Simulation summary

InZnGa6 [P4/mmm]; HSE06; lowest optical phonon at the zone centre (negative if imaginary): -49.12 cm⁻¹
CaAuAs [P-6m2]; r²SCAN (remark: doubtful: it includes the strain energy of another functional's geometry); energy of formation: -0.94 eV per atom
Al2 Ga2 P1 Sb3 [R3m, rhombohedral]; PET-OMat-S (machine-learned potential); bulk modulus: 51 GPa
Ag1 Sb2 Sn1 [P4mm, tetragonal]; r²SCAN; energy of formation: 0.31 eV per atom
SrIrRhSe6 [P312]; AM05; energy of formation: -0.50 eV per atom
C2 Cu1 Ge1 Hf4 [P-6m2, hexagonal]; PBEsol; shear modulus (Hill average): 43.80 GPa; Young's modulus (Hill average): 120.3 GPa; elastic constant C11: 289.5 GPa; elastic constant C12: 98.09 GPa; elastic constant C13: 102.0 GPa; elastic constant C33: 243.2 GPa
Bi2 Sc1 Ti2 Zr1 [I4mm, tetragonal]; PBEsol; volume: 21.3 Å³ per atom
Ag2 Cu1 Fe1 [P4/mmm, tetragonal]; r²SCAN; volume: 14.7 Å³ per atom
Cd3 Hg2 Mg1 S6 [P3m1, trigonal]; r2SCAN+D3(BJ)-ATM+SOC; energy of formation: -0.80 eV per atom
PbSnS2 [Amm2]; r²SCAN; calculated band gap: 0.74 eV [observed: PbSnS2 (Pnma): optical gap = 1.05 eV]
H1 K1 O1 [Cmc2_1, orthorhombic]; r2SCAN+rVV10; calculated band gap: 4.61 eV
As1 In2 P1 [R3m, rhombohedral], biaxial ε∥ = +1%, (0001) plane; GFN1-xTB (tight binding); energy relative to the unstrained cell: 1.682 meV/atom; mean in-plane stress, positive in tension: 0.976 GPa
FeB-type HfSi [Pnma]; r²SCAN; longest distance from Si to its first shell of neighbours: 2.878 Å
Na2RhO2F [P-3m1]; r2SCAN+D3(BJ); static permittivity: 7.4
Al1 In1 N3 Sc1 [P3m1, trigonal]; PET-MAD-S 1.6 (machine-learned potential); elastic constant C44: 123.6 GPa; Poisson's ratio (Hill average): 0.244; longitudinal speed of sound in a polycrystal: 8.185 km/s; transverse speed of sound in a polycrystal: 4.765 km/s; elastic Debye temperature: 714.4 K
paramontroseite vanadium(IV) oxide [Pnma, orthorhombic], biaxial ε∥ = -1%, (001) plane; HISS; largest spin moment on one atom: 0.869 μB; energy relative to the unstrained cell: 2.084 meV/atom; mean in-plane stress, positive in tension: -2.785 GPa
LiYS2 [I-42d]; r2SCAN+rVV10 (remark: doubtful); hole mass (harmonic mean over directions): 2.167 m_e
Cd1 Pb1 S3 Sn1 [P3m1, trigonal]; PBEsol (remark: doubtful); mean electron mass: 0.26 electron masses
Al3 B1 P3 Sb1 [P3m1, trigonal], under 6 GPa; HSE06 (remark: without LO-TO splitting); top optical phonon: 613 cm⁻¹
CdPbSe2 [P4/mmm]; rMS-RPBEl; density of states within about 0.4 eV of the Fermi level: 0.170 states/eV per atom; energy of mixing from PbSe and CdSe in the Fm-3m structure: 49.91 meV/atom
ScZrZn2 [P4/mmm]; r²SCAN; volume: 18.4 Å³ per atom
Ga3 Ge1 Ir4 [P4/mmm, tetragonal], lattice parameters set to Co4Ga3Ge values; PBEsol; calculated band gap: 0.00 eV
C54 titanium disilicide, +2.4% [001] uniaxial strain; PBEsol (remark: doubtful); energy relative to the unstrained cell: 9.135 meV/atom
aluminium monoxycarbide [R-3m, rhombohedral]; PBEsol (remark: doubtful); static permittivity: 15.1